{"formula": "FrNa2AsS4", "sg": "I-42m", "case": "(100) surface, 7.2 Å film", "xc": "r2SCAN meta-GGA", "E_vac − E_VBM [eV]": 5.75}
{"formula": "orthorhombic Cu₂GeS₂Te₂Zn", "sg": "Fmm2", "case": "neutral germanium vacancy (V(Ge)), 32-atom simulation cell", "xc": "SOGGA", "DOS within ~0.4 eV of EF [states/eV per atom]": 0.364}
{"formula": "rhombohedral Au₂BiIn₂Sn", "sg": "R3m", "case": "neutral bismuth-on-indium antisite (Bi(In)) (4-fold site), 24-atom host supercell, chemical potentials taken from the elemental phases", "xc": "PET-OMAD-S (machine-learned potential)", "energy of formation [eV]": 0.45}
{"formula": "monoclinic Ni₃Si₄", "sg": "C2/m", "xc": "LDA (VWN)", "DOS within ~0.4 eV of EF [states/eV per atom]": 0.325}
{"formula": "Rb2PdBr4Cl2", "sg": "I4/mmm", "case": "(101) surface, 5.9 Å film", "xc": "sX-LDA", "electron affinity (EA) [eV]": 5.45}
{"formula": "(110) tetragonal Ru₃Ti₅ surface", "sg": "P4/mmm", "case": "6.5 Å slab", "xc": "r2SCAN+SOC", "DOS within ~0.2 eV of EF [states/eV per atom]": 0.771}
{"formula": "rhombohedral BaGeNi₂", "sg": "R3̄m", "xc": "DFT (PBEsol)", "lowest Γ-point phonon frequency excluding acoustic modes (imaginary reported as negative) [cm-1]": 53.45}
{"formula": "triclinic C₄PSi₂₇", "sg": "P1", "case": "large pair separation", "xc": "HSE06 hybrid DFT", "remark": "doubtful: the cells may differ in a second way, such as a distortion that only some of them made, so their differences needn't come from the stated change", "DOS within ~0.4 eV of EF [states/eV per atom]": 0.026}
{"formula": "rhombohedral Ba₆Ni₅O₁₅", "sg": "R32", "case": "calcium substituting for barium (Ca(Ba)) (8-fold site), 1 out of 6", "xc": "HSE06 hybrid DFT", "calculated largest eigenvalue gap in the neighborhood of the Fermi level [eV]": 2.279, "calculated HOMO-LUMO gap [eV]": 2.279, "total spin moment per cell [μ_B]": 2, "largest on-site spin moment [μ_B]": 1.696}
{"formula": "Hf3Ni4Si2", "sg": "P31m", "case": "neutral Ni vacancy (9-fold site), 27-atom cell", "xc": "DFT (PBEsol)", "DOS within ~0.4 eV of EF [states/eV per atom]": 0.681}
{"formula": "CsInBr3", "sg": "P-1", "xc": "PET-OMAD-S (machine-learned potential)", "lowest Γ-point phonon frequency excluding acoustic modes (imaginary reported as negative) [cm-1]": 28.95}
{"formula": "triclinic Ag₂BaSe₃SnTe", "sg": "P1", "case": "indium substituting for tin (In(Sn)), 1 out of 4", "xc": "HSE06 hybrid DFT", "remark": "doubtful: it includes the strain energy of another functional's geometry", "substitution energy E_sub [eV]": -0.01}